Calculated properties

Ag2SbSe3 in Pnma, No. 62 | r²SCAN+rVV10 | total magnetic moment per atom: 0.0 μ_B/atom
PbGa2O4 in Ama2 | r²SCANh | total magnetic moment per atom: 0.0 μ_B/atom
Ca4Se3 in Pm-3m, No. 221 | r²SCAN+rVV10 | total magnetic moment per atom: 0.0 μ_B/atom
YCrB2O6 in R-3, No. 148 | r²SCAN+U (remark: the magnetic order is undecided) | total magnetic moment per atom: 0.3 μ_B/atom
V2CrCsO7 in P2/c, No. 13 | r²SCAN+U (remark: the magnetic order is undecided) | total magnetic moment per atom: 0.3 μ_B/atom
Al3Zr5N in P63/mcm, No. 193 | r2SCAN meta-GGA | total magnetic moment per atom: 0.0 μ_B/atom
Ni2Se in Cmcm | r2SCAN meta-GGA (remark: the magnetic order is undecided) | total magnetic moment per atom: 0.0 μ_B/atom
Ga3CuDy in I-4m2, No. 119 | r2SCAN meta-GGA (remark: 4f moments left out) | total magnetic moment per atom: 0.0 μ_B/atom
Co2Fe2MnTi3 in R-3m, No. 166 | r2SCAN meta-GGA | total magnetic moment per atom: 0.7 μ_B/atom
Y2Ge3 in Immm, No. 71 | r2SCAN meta-GGA | total magnetic moment per atom: 0.0 μ_B/atom
CeTh3O8 in R-3m | r²SCAN+rVV10 | total magnetic moment per atom: 0.0 μ_B/atom
Sn4LiS8 in R-3m, No. 166 | r²SCAN+rVV10 | total magnetic moment per atom: 0.0 μ_B/atom
Sc5S7 in C2/m | r2SCAN meta-GGA | total magnetic moment per atom: 0.0 μ_B/atom
Zr2PbCaO6 in Pmc21, No. 26 | r2SCAN meta-GGA | total magnetic moment per atom: 0.0 μ_B/atom
Zr2ON2 in C2/m, No. 12 | r²SCAN+rVV10 | total magnetic moment per atom: 0.0 μ_B/atom
proustite Ag3AsS3 | HSE06 hybrid DFT | total magnetic moment per atom: 0.0 μ_B/atom